{"formula": "Pd-Al compound PdAl₃", "sg": "No. 11", "case": "Si atom occupying an Al lattice site (3-fold site), site fraction 1/36", "xc": "DFT-PBEsol", "N(E) within ~0.4 eV of E_F [states/eV per atom]": 0.285}
{"formula": "Sc3Pd12Sb", "sg": "P4/mmm", "case": "neutral C interstitial, 32-atom cell", "xc": "DFT-PBEsol", "N(E) within ~0.4 eV of E_F [states/eV per atom]": 0.386}
{"formula": "tantalum manganese silicide (TaMn₂Si)", "sg": "No. 225", "xc": "DFT-HSE06", "remark": "doubtful: the cells may be in different spin or electronic states, so their differences needn't come from the stated change", "N(E) within ~0.4 eV of E_F [states/eV per atom]": 0.453, "highest spin magnetic moment among all atomic sites [Bohr magnetons]": 0.771}
{"formula": "Ge₅Si₃C₆", "sg": "No. 1", "xc": "DFT-r2SCAN", "N(E) within ~0.4 eV of E_F [states/eV per atom]": 0.101}
{"formula": "hafnium nitride (Hf₃N)", "sg": "No. 182", "xc": "HSE12", "N(E) within ~0.4 eV of E_F [states/eV per atom]": 0.221}
{"formula": "Sr-Hf-Pd compound SrHfPd₂", "sg": "No. 123", "case": "neutral Pd vacancy, 32-site supercell", "xc": "DFT-r2SCAN", "N(E) within ~0.4 eV of E_F [states/eV per atom]": 0.591}
{"formula": "iron nickel germanide (FeNi₆Ge)", "sg": "No. 123", "case": "Pt atom occupying a Fe lattice site, site fraction 1/4", "xc": "DFT-r2SCAN", "N(E) within ~0.4 eV of E_F [states/eV per atom]": 0.715, "spin polarization near E_F [%]": -48.97, "total spin moment m_s of the cell [Bohr magnetons]": 22.09, "highest spin magnetic moment among all atomic sites [Bohr magnetons]": 3.261}
{"formula": "Ta-Pd compound Ta₄Pd", "sg": "No. 2", "xc": "DFT-HSE06", "N(E) within ~0.4 eV of E_F [states/eV per atom]": 0.671}
{"formula": "titanium niobium germanide (TiNb₂Ge₆)", "sg": "No. 21", "case": "neutral Nb vacancy, 36-site supercell", "xc": "DFT-PBEsol", "N(E) within ~0.4 eV of E_F [states/eV per atom]": 0.367}
{"formula": "PbSi₇C₂", "sg": "No. 8", "xc": "DFT-r2SCAN", "N(E) within ~0.4 eV of E_F [states/eV per atom]": 0.061}
{"formula": "δ-hafnium nitride", "case": "Re atom occupying a Hf lattice site, site fraction 1/16", "xc": "optB86b-vdW", "N(E) within ~0.4 eV of E_F [states/eV per atom]": 0.314}
{"formula": "Ti₂CN", "sg": "No. 2", "case": "Si atom occupying a C lattice site (site 1 of 2), site fraction 1/6", "xc": "DFT-PBEsol", "N(E) within ~0.4 eV of E_F [states/eV per atom]": 0.338}
{"formula": "Ca-Pt-Zn compound Ca₃Pt₄Zn₇", "sg": "No. 2", "case": "Mg atom occupying a Zn lattice site (next to 3 Pt and 5 Zn), site fraction 1/14", "xc": "r²SCAN+SOC", "N(E) within ~0.4 eV of E_F [states/eV per atom]": 0.368}
{"formula": "Ta3Nb3Ga2N2", "sg": "Cm", "xc": "DFT-PBEsol", "N(E) within ~0.4 eV of E_F [states/eV per atom]": 0.447, "arithmetic mean of the Voigt and Reuss shear moduli [GPa]": 104.6, "modulus of elasticity (Hill average) [GPa]": 272.7, "highest phonon frequency at q = 0 for the cell used in the calculation [cm^-1]": 620.9, "formation energy referenced to the Cmcm phases of Ta₃GaN and Nb₃GaN [meV/atom]": -5.317, "ν_H": 0.304}
{"formula": "VZrCN", "sg": "R-3m", "xc": "vdW-DF3-opt2", "N(E) within ~0.4 eV of E_F [states/eV per atom]": 0.489}
{"formula": "Hf₄S₅SeTe₂", "sg": "No. 6", "xc": "rev-vdW-DF2", "N(E) within ~0.4 eV of E_F [states/eV per atom]": 0.185}
{"formula": "zirconium monogermanide (ZrGe)", "sg": "No. 63", "case": "neutral Ge self-interstitial, 24-site supercell", "xc": "HISS", "N(E) within ~0.4 eV of E_F [states/eV per atom]": 0.299}
{"formula": "Ta-Pd compound TaPd", "sg": "No. 129", "xc": "HISS", "N(E) within ~0.4 eV of E_F [states/eV per atom]": 0.359}
{"formula": "ZnRu15Si16", "sg": "Fm-3m", "xc": "r²SCAN+D3(BJ)", "N(E) within ~0.4 eV of E_F [states/eV per atom]": 0.194}
{"formula": "In₄Al₂N₅As", "sg": "No. 8", "case": "neutral As-on-In antisite (site 3 of 4), 36-site supercell", "xc": "DFT (LDA)", "N(E) within ~0.4 eV of E_F [states/eV per atom]": 0.104}
{"formula": "infinite-layer CaCuO₂", "case": "Te atom occupying a Ca lattice site, site fraction 1/8", "xc": "DFT-r2SCAN", "N(E) within ~0.4 eV of E_F [states/eV per atom]": 0.159}
{"formula": "Sr-Zn-Ga compound SrZn₃Ga₂", "sg": "No. 191", "xc": "vdW-DF3-opt1", "N(E) within ~0.4 eV of E_F [states/eV per atom]": 0.347}
{"formula": "Nb3Ru", "sg": "P4/mmm", "case": "neutral Ru vacancy, 32-atom cell", "xc": "r²SCAN+SOC", "N(E) within ~0.4 eV of E_F [states/eV per atom]": 0.674}
{"formula": "Ti₂ZnN MAX phase", "case": "S atom occupying a N lattice site, site fraction 1/8", "xc": "HISS", "N(E) within ~0.4 eV of E_F [states/eV per atom]": 0.379}